compound; space group; system; functional; remark; result
quartz-type germanium(IV) oxide; -; diffusion of O-site S via O vacancies, path: the lowest for long-range travel along one line, charge +2; DFT (r2SCAN); "a rival form or path lies close; depends on the cell's size; it may have changed its form; not checked against measurements"; activation energy for migration under +2% biaxial strain in the (001) plane 2.934 eV
wurtzite beryllium monoxide; P6_3mc; Ge interstitial migration, path: the lowest for long-range travel within one plane, charge 0; DFT (r2SCAN); "a rival form or path lies close; it may have changed its form; not checked against measurements"; "activation energy for migration under +2% biaxial strain in the (001) plane 0.421 eV; lowest migration barrier over all orientations with uniaxial stress along [100] giving +1% strain 0.737 eV"